Calculations on a single Al adatom on Al(111) under 1.5% of biaxial tension with r2SCAN+rVV10 yield a d(ad–Al), shortest, most stable site of 2.64 Å, a vertical distance above the outermost atom of the clean surface, at the minimum-energy site of 1.96 Å, a net atomic charge from Bader analysis at the most stable site of 0.16 e, an unsigned Hirshfeld spin moment of the adatom in its ground-state adsorption site of 0.00 μB and a hcp−fcc hollow-site energy difference of -0.047 eV.